First-principles data

hybrid DFT (HSE06) predicts that In7P3As4 (R3m) has a calculated widest gap near the Fermi level of 0.712 eV and a calculated gap between filled and empty levels of 0.712 eV.

DFT (LDA) predicts that Al-site Ge (Ge_Al) in WAlO4 (C2/m) (on 1 of 6 sublattice sites) (remark: doubtful: the run may have ended in a false, metastable or unconverged electronic or spin state) has a calculated widest gap near the Fermi level of 0.856 eV and a calculated gap between filled and empty levels of 0.000 eV.

LAK predicts that In4GaAlP6 (P3m1) has a calculated widest gap near the Fermi level of 1.523 eV and a calculated gap between filled and empty levels of 1.523 eV.

hybrid DFT (HSE06) predicts that S-site Cl (Cl_S) (site 1 of 3) in Ba2TeS4 (P21/m) (on 1 of 16 sublattice sites) has a calculated widest gap near the Fermi level of 1.664 eV, a calculated gap between filled and empty levels of 0.133 eV, a net spin moment of the cell of 1 μB and a largest spin moment on one atom of 0.082 μB.